Simulation summary

According to HSE06 on r2SCAN geometries, an O atom (bonded to 2 In, 1 Ga and 1 Zn at 2.03 to 2.18 Å) in low-density a-InGaZnO4 model with ρ = 5.53 g·cm⁻³ (sample 1, generated by quenching, no defect introduced) (remark: such values missed their lab check; a learned potential made the glass) has a nuclear quadrupole coupling constant C_Q of ¹⁷O of -2.37 MHz.